Simulation summary

Calculations on SrMn4O8 in C2/m with r²SCAN+U and HSE06 yield an εs of 10.1. Calculations on K3B6O10Cl (KBOC) in R3m with r2SCAN yield an εs of 5.5. With r2SCAN, we obtain for wurtz-stannite Li2CdGeS4 an εs of 7.5. Calculations on Co3MnS4 in P-43m with r²SCAN+U and HSE06 yield an εs of 7.7.